{"compound": "initial complex formed between CoCl2 and CH3OH in the gas phase before the oxidative-addition step that yields CoH(CH3O)Cl2", "system": "quartet spin state", "method": "ωB97X-D3(BJ)", "scissile O–H bond distance [Å]": 0.97, "Mayer bond order of the reaction's scissile O–H bond": 0.95, "r_Co–O (bond formed during the reaction) [Å]": 2.06, "Mayer bond index of the Co-O bond that the reaction creates": 0.31, "r_Co–H (bond formed during the reaction) [Å]": 2.56, "Mayer bond index of the Co-H bond that the reaction creates": 0.00}
{"compound": "gas-phase oxidative addition Ru(C2H5)Cp(CO) + CH3OH → RuH(C2H5)(CH3O)Cp(CO)", "method": "ωB97X-D3(BJ)", "remark": "a species has a lower, rearranged form; the path may end in a higher isomer of the product", "r(O···H) in the product (cleaved bond) [Å]": 3.27, "Mayer bond order between the formerly bonded O and H atoms in the product": 0.00}
{"compound": "homogeneous gas reaction in which Mo(C6H6)(CO)2 oxidatively adds H2O to afford MoH(C6H6)(OH)(CO)2", "method": "ωB97X-D3(BJ)", "remark": "the path may end in a higher isomer of the product", "r(O···H) in the product (cleaved bond) [Å]": 3.54, "Mayer bond order between the formerly bonded O and H atoms in the product": 0.00, "length of the new molybdenum–oxygen bond in the reaction product [Å]": 2.07, "Mo-O Mayer BO (bond formed, product)": 0.96, "length of the new molybdenum–hydrogen bond in the reaction product [Å]": 1.71, "Mo-H Mayer BO (bond formed, product)": 0.81}